Simulation summary

Hf6Pd7Al16 [Fm-3m]
functional: r²SCAN
modulus of elasticity in shear: 89 GPa
Young's modulus E: 222 GPa

La47Ni15ZnC [Cm]
functional: r²SCAN
remark: the magnetic order is undecided
maximum on-site magnetic moment: 0.08 μ_B
magnetization: 0.03 T
absolute value of the spin polarization at EF: 5 %

Na₂Sr₃NdCuZn₄Si₅ [R3m]
functional: r2SCAN+rVV10
volume: 22.2 A^3/atom

Na₅Ca₇Co₄N₁₂ [Pm]
functional: r²SCAN
mass density: 3.04 g/cm^3
energy above the convex hull of competing phases: 57 meV per atom
atomisation energy per atom: 3.94 eV/atom

ZnSbTe (011) [Pnma]
functional: r²SCAN
E_vac − EF: 4.72 eV

CaYSi₂Te₆ [P2₁]
functional: r2SCAN+rVV10
mass density: 5.17 g/cm^3
energy above the convex hull of competing phases: 83 meV per atom
atomisation energy per atom: 3.90 eV/atom
density of states at the Fermi level: 0.59 per eV per atom

BaLaMgRuO₆ [I4̄]
functional: r²SCAN
mass density: 6.53 g/cm^3
energy above the convex hull of competing phases: 14 meV per atom
atomisation energy per atom: 5.76 eV/atom

Zr₃₂WAl₁₅C₁₆ [P6₃/mmc]
functional: r²SCAN
mass density: 5.55 g/cm^3
energy above the convex hull of competing phases: 80 meV per atom
atomisation energy per atom: 6.41 eV/atom
density of states at the Fermi level: 0.29 per eV per atom

CuGaSe₂ [P2/m]
functional: HSE06
band gap Eg of an isolated single layer at the HSE06 level: 1.88 eV

MgCO₃ (100) [Pnma]
functional: band alignment in G0W0 (on r2SCAN's bands)
G₀W₀ ionization energy (IE) of the lowest-energy facet: 9.55 eV
G0W0 electron affinity of the most stable surface: 0.94 eV

GdBi₃₁O₁₆Se₃₂ [P1]
functional: r2SCAN+rVV10
volume: 24.2 A^3/atom

LiBa₇Ca₈(O₂)₁₆ [P1]
functional: PBE0
computed band gap: 2.47 eV

HfSn3O8 [Pmn21]
functional: r²SCAN
mass density: 7.51 g/cm^3
energy above the convex hull of competing phases: 11 meV per atom
atomisation energy per atom: 5.58 eV/atom

Ti₃C₂Sb (0001) [P6₃/mmc]
functional: r²SCAN
E_vac − EF: 5.22 eV

Be₃TaN₃ (101̄0) [P6₃/mmc]
functional: r²SCAN
surface energy γ: 2.19 J/m²

Cu₃Ga₃Si₅P₈S₄ [P1]
functional: HSE06
hole Fermi surface complexity factor (HSE06): 3.7
hole mass mh along the lowest-mass direction with the HSE06 hybrid functional: 0.54 m₀
maximum effective mass of holes over all directions with the HSE06 hybrid functional: 4.12 m₀
minimum same-k energy spacing between the topmost valence band and the next near the valence band maximum in HSE06: 0.02 eV
assured hole Fermi surface complexity factor (HSE06): 3.1
assured HSE06 hole DOS effective mass: 1.80 m₀